Computed values

formula & system & theory & mixing enthalpy ΔH$_{mix}$ with respect to Hf$_2$SSe$_2$Te and Zr$_2$SSe$_2$Te in the same 2D structure [meV atom⁻¹] \\
\hline
Hf$_3$ZrS$_2$Se$_4$Te$_2$ & two-dimensional structure & DFT (r2SCAN) & -0.251 \\
HfZr$_3$S$_2$Se$_4$Te$_2$ & two-dimensional structure & rev-vdW-DF2 & -0.017 \\